- (0001)-oriented β-Si$_{3}$N$_{4}$ with 6.0 NH$_{2}$ and 6.0 NH surface species per nm², band of the antisymmetric N-H stretch of hydrogen-bonded NH2 bonded to Si (the lower in wavenumber of 2 such; 3 modes per cell) at the reacting site after the step N-MoF5* + N2H4 → N-MoF4(NHNH2)* + HF (earlier: MoF6 binds at N-H and loses F as HF; one surface proton had also moved), simulation cell of 1.5 nm²: PBEsol (remark: not checked against measurements; the product may have lower forms; rough, from few k-points) absolute IR intensity A per cell (E ∥ surface, both directions summed) 430 km/mol
- a-InGaZnO$_{4}$ (low density, 5.53 g/cc), In atom (with a share of the trapped electrons; neighbours O at 2.07, 2.22, 2.32, 2.58 and 2.60 Å; nearest metal Ga at 2.69 Å; 1.82 Å from the defect) at an O vacancy (charge 0; the missing O was bonded to 2 In and 1 Ga; nearest metals Ga at 1.2 Å, In at 1.8 Å, In at 2.6 Å, Ga at 3.3 Å and Zn at 3.6 Å): HSE06 ΔSCF on r²SCAN geometries (remark: not checked against measurements; a learned potential made the glass) In 3d core-level shift (CLS) from the mean In binding energy in the pristine film -0.54 eV
- gaseous (tert-butylimido)tris(diethylamido)tantalum (Ta(NtBu)(NEt2)3), Ta atom (bonded to 4 N), free molecule: PBEsol ΔSCF on r²SCAN+rVV10 geometries (remark: its lab check passed, but lacked some of these elements; less sure for a transition metal in a compound) shift in Ta 4f7/2 core ionisation energy relative to tantalum attached to 5 Cl in TaCl$_{5}$ gas -4.80 eV
- Si(111) surface with each topmost Si atom bonded to one H atom, etch step (*Si)3SiH + I(g) → (*Si)3Si• + HI(g) (I• taking H), in-plane cell area of 1.15 nm²: transition-state theory on HSE06-D3(BJ)//r²SCAN+rVV10 with a ωB97M-V cluster correction (remark: r2SCAN+rVV10 missed its lab check on barriers; semilocal DFT tends to lower or remove radicals' barriers; the products lie above the transition state; the saddle may be that of another motion) log base 10 of the per-second reaction rate constant of the adsorbed species at 25 °C 8.4, log base 10 of the per-second reaction rate constant of the adsorbed species at 250 °C 10.9, log base 10 of the per-second reaction rate constant of the adsorbed species at 600 °C 12.3
- polar orthorhombic (Pca21) Hf$_{0.5}$Zr$_{0.5}$O$_{2}$ with Al on 12.5% of the cation sites and Ta on 12.5% of the cation sites, fully relaxed, one Hf$_{12}$Zr$_{12}$Al$_{4}$Ta$_{4}$O$_{64}$ special quasirandom structure (SQS), single-domain, x_1 along the long axis and x_3 along P, with P referenced to fluorite: r²SCAN+rVV10 (remark: functionals disagree widely) frozen-ion piezoelectric constant e33 0.53 C m⁻², internal-strain part of the piezoelectric stress constant e33 -2.61 C m⁻²
- the gas-phase ion-pair formation e⁻ + GeH2(PH3) → GeH(PH3)⁺ + H⁻ + e⁻: PBE0-D3(BJ)//ωB97X-D3(BJ) (remark: not checked against measurements) 0 K thermochemical limit for the reaction 9.04 eV
- a 6-atom Ir cluster on TiN(111), with a full layer of NH in the places of the next N, lowest form found, unreacted with the surface: RPBE (remark: the same calculation in r2SCAN+rVV10 missed its lab check; a larger cell may hold a lower, longer shape; an idealized termination) E/atom above the bulk metal 2.52 eV, cluster binding energy per atom with respect to atoms in vacuum (> 0 if bound) 4.01 eV
- Rh [Fm-3m, no. 225], vacancy-mediated Sn diffusion on the Rh sublattice, path: the lowest for long-range travel: PBEsol (remark: this method missed its lab check) ΔP$_{min}$, lowest principal value of the transition-state elastic dipole tensor less the orientational average of the ground-state one (P > 0 for expansion) -1.5 eV, middle eigenvalue of ΔP = P$_{saddle}$ − ⟨P$_{ground}$ state⟩, with ⟨ ⟩ the average over orientations (positive for lattice expansion) 2.6 eV, maximum eigenvalue of the elastic dipole difference P$_{saddle}$ − ⟨P$_{gs}$⟩, with ⟨ ⟩ the average over orientations (positive = expansive) 14.6 eV
- dissociation of an isolated PF$_{5}$ molecule into PF$_{4}$ and F⁻ upon capture of a free electron: PBE0-D3(BJ)//ωB97X-D3(BJ) (remark: not checked against measurements) 0 K thermochemical limit for the reaction 2.14 eV
- amorphous HfO$_{2}$ film surface with an areal OH density of 6.7/nm², reaction O-[C3H9Si]* + HfCp2Cl2 → O-Hf(C5H5)2Cl* + [C3H9Si]Cl (HfCp2Cl2 = dichlorobis(cyclopentadienyl)hafnium) at a full inhibitor layer of (dimethylamino)trimethylsilane (bound by SiMe3(NMe2) + H* → SiC3H9* + C2H7N; 2.5 per nm²), supercell area of 1.19 nm²: r²SCAN+rVV10 (remark: an unconfirmed saddle; one patch of a glass that a learned potential made) partial charge of the reacting O atom at the transition state from Bader analysis -1.42 e, partial charge of the reacting Si atom at the transition state from Bader analysis 3.02 e, partial charge of the reacting Hf atom at the transition state from Bader analysis 2.28 e, partial charge of the reacting Cl atom at the transition state from Bader analysis -0.70 e
- Rh-terminated Pnma Rh2Si(001) with a flat, clean surface, termination with the outermost layer 0.66 Å above the (Si) layer beneath it, primitive surface unit cell: r2SCAN (remark: not checked against measurements) interband reflection probability of electrons 0.30
- one Li atom on free-standing pristine monolayer h-BN: rev-vdW-DF2 on r²SCAN+rVV10 geometries (remark: not checked against measurements) penetration barrier through the sheet from the landing site 6.71 eV
- diamond (C), Ni$_\text{i}$ center, neutral charge state: HSE06 (partly with r²SCAN force constants) + T-matrix and Boltzmann transport (remark: the same calculation in r2SCAN missed its lab check; rough, as it's largely extrapolated to long waves; from a small supercell, whose images affect the defect strongly; rough, as an atom is too loosely held to be harmonic) lattice thermal conductivity κ$_{L}$ (300 K, 1e21 defects/cm³) 90.2 W/mK
- the gas-phase dissociative electron attachment e⁻ + SnH2(NMe2)2 → SnH2(NMe2)⁻ + NMe2: PBE0-D3(BJ)//ωB97X-D3(BJ) (remark: not checked against measurements) 0 K thermochemical limit for the reaction 0.51 eV
- NiCl$_{2}$(10-14) slab, reaction Ni(HCOO)* + Cl* → Ni vacancy + NiCl(HCOO)(g) at a top Ni atom (originally bonded to 5 Cl), cell area 1.44 nm²: RPBE//r²SCAN+rVV10 (remark: not checked against measurements) E$_{des}$(etch product) 1.24 eV
- P42/nmc ZrO$_{2}$ containing 6.25 cation% Mo and compensating cation vacancies on 3.12% of the cation sites, unstressed, disorder represented by a single Zr$_{29}$Mo$_{2}$O$_{64}$ quasirandom cell: r²SCAN+rVV10 (remark: this method missed its lab check; the tetragonal cell is distorted, and is tetragonal only on average) tr(ε^S)/3 (static, relative) 39.6, minimum principal value of the static relative permittivity tensor at fixed strain 23.1, median principal value of the static relative permittivity tensor, constant strain 46.2, ε$_{max}$^S (static, largest principal value) 49.5